DFT results

RuPd4 (I4/m)
functional: DFT-r2SCAN
remark: With all its spins parallel, the crystal lies 14 meV per spin above this order in r2SCAN, which is far less than in the model. So its spins don't follow the model, and none of these values can be relied on
Curie Weiss temperature: -142 K

GaCrTiC (P-6m2)
functional: r²SCAN+SOC
orbital moments (spins along c, Cr): -0.010 μB

Ti4Ir2In5 (P2/m)
functional: DFT-r2SCAN
elastic constant (C25): 2.7 GPa

ZnCu2GeSe2S2 (Fmm2)
functional: DFT-r2SCAN
rms displacement at 298 K (Cu, a): 0.129 Å
rms displacement at 298 K (Cu, b): 0.117 Å
rms displacement at 298 K (Cu, c): 0.122 Å
rms displacement at 298 K (Zn, a): 0.109 Å
rms displacement at 298 K (Zn, b): 0.108 Å
rms displacement at 298 K (Zn, c): 0.112 Å

Ru4TiBa10O20 (Fmm2)
functional: DFT-r2SCAN
rms displacement at 298 K (Ru, a): 0.053 Å
rms displacement at 298 K (Ru, b): 0.061 Å
rms displacement at 298 K (Ru, c): 0.053 Å
rms displacement at 298 K (O, a): 0.088 Å
rms displacement at 298 K (O, b): 0.090 Å
rms displacement at 298 K (O, c): 0.088 Å

NbLaSi (P4/nmm)
functional: DFT-r2SCAN
resistivity times mean free path along worst axis: 59.3 ×10⁻¹⁶ Ω m²

PtNi3V (Cm)
functional: r²SCAN+SOC
orbital moments (spins along [0.96 0 1], V): -0.008 μB
orbital moments (spins along [0.96 0 1], Pt): 0.044 μB

CrLaSeO6 (P-31c)
functional: r²SCAN+SOC
orbital moments (spins along [−0.09 −0.15 1], Cr): -0.024 μB
orbital moments (spins along [1 −0.01 0], Cr): -0.023 μB

IrSr4O6 (R-3c), iridium 4f core state, reference: iridium, in space group 225
functional: DFT-r2SCAN
binding energy from the valence band top: 60.62 eV
binding energy shift: -0.18 eV
initial state part of the shift: 0.10 eV
screening part of the shift: -0.28 eV

Nb2Ba4O9 (P63/m), interstitial oxygen, in the growth that favours it most
functional: r²SCAN with HSE06 band edges
remark: further charges may be stable
formation energy with Fermi level in mid gap: 0.66 eV

ordered Mg0.2Zn0.8O (P3m1)
functional: DFT-r2SCAN
rms displacement along one axis at 298 K (Mg): 0.079 Å
rms displacement along one axis at 298 K (Zn): 0.085 Å
rms displacement along one axis at 298 K (O): 0.082 Å

ZnNiCoSc (F-43m)
functional: DFT-r2SCAN
mean spins by Hirshfeld partitioning (Co): 1.18 μB

C2/c LaNbO4(010) on Pnma Bi2S3(100)
functional: r²SCAN+rVV10 with HSE06 band edges
conduction offset (film less substrate): 1.90 eV

NiFe2 (P-3m1)
functional: r²SCAN+SOC
orbital moments (spins along c, Fe): 0.052 μB
orbital moments (spins along a, Fe): 0.054 μB

AuAgCs4I2 (P2/m), 197Au Mössbauer parameters
functional: r²SCAN+rVV10
quadrupole splitting (Au): 0.06 mm/s
field gradient Vzz (Au): 0.50 ×10²¹ V/m²
field gradient's asymmetry (Au): 0.95

In0.3125Ga0.6875As0.375Sb0.625/In0.8125Ga0.1875As0.375Sb0.625 on AlSb(110)
functional: HSE06+SOC
electron barrier from the first layer into the second: 0.069 eV
calculated second layer's gap: 0.121 eV

ZrBaO3 (I4/mcm), barium antisite on the zirconium site, in the growth that favours it most
functional: r²SCAN with HSE06 band edges
formation energy with Fermi level in mid gap: 2.55 eV

AuPdTeO6 (C2/c)
functional: r²SCAN shifted to the HSE06 gap
direct absorption at 589 nm: 13 per μm

Ba4TiN4 (P-1), K on Ba's site, site 2i at 0.25 0.73 0.46
functional: r²SCAN with HSE06 band edges
unpaired electrons (charge +2): 1
unpaired electrons (charge -1): 0.00

GeTe(11-20) (R3m) on top of AlInAs2(001) (P-4m2) [zincblende (100)]
functional: r²SCAN+rVV10 with HSE06 band edges
remark: this method missed its lab check
valence offset (film less substrate): 0.58 eV

OsU3Cs2O12 (R-3m)
functional: DFT-r2SCAN
quadrupole coupling size (Os): 25.4 MHz
highest NQR line (Os): 13.5 MHz

Ga2IrNiLa (I-4m2)
functional: DFT-r2SCAN
field gradient Vzz (Ir): -4.04 ×10²¹ V/m²
field gradient's asymmetry (Ir): 0.00
quadrupole coupling size (Ir): 79.7 MHz
highest NQR line (Ir): 39.8 MHz

Cu2O(110) (Pn-3m)/HfS3(001) (P21/m)
functional: r²SCAN+rVV10
work of separation: 0.72 J/m²
interface dipole: -1.01 eV

In8Ag4Eu (I4/mmm)
functional: r²SCAN+U
Curie Weiss temperature: -10 K

AlPtCoSc (F-43m)
functional: r²SCAN+SOC
orbital moments (spins along c, Co): 0.034 μB
orbital moments (spins along c, Pt): 0.025 μB
orbital moments (spins along a, Co): 0.044 μB

FeAs4 (C2/m)
functional: HSE06+SOC
undoped Seebeck coefficient (300 K): 61 μV/K
undoped Seebeck coefficient (600 K): 3 μV/K
undoped Seebeck coefficient (900 K): -6 μV/K

Ga5IrCo4 (P4/mmm)
functional: r²SCAN+SOC
magnetic anisotropy constant: 0.31 MJ/m³
magnetic anisotropy energy: 0.058 meV per magnetic atom

MoBi2O6 (Pbca)
functional: DFT-r2SCAN
universal anisotropy index: 0.93

IrRb2H7 (C2/c), 193Ir Mössbauer parameters
functional: DFT-r2SCAN
quadrupole splitting (Ir): -2.63 mm/s
field gradient Vzz (Ir): -16.8 ×10²¹ V/m²
field gradient's asymmetry (Ir): 0.30

2H delafossite AlAgO2, silicon substituting for aluminum, in equilibrium with the phases into which the crystal would decompose
functional: r²SCAN with HSE06 band edges
remark: further charges may be stable
formation energy with Fermi level in mid gap: 1.14 eV

Ba6PdP2 (C2/m)
functional: r²SCAN+rVV10
resistivity times mean free path along worst axis: 511 ×10⁻¹⁶ Ω m²

SnInIrBa (R3m)
functional: DFT-r2SCAN
quadrupole coupling size (Ir): 387 MHz
highest NQR line (Ir): 194 MHz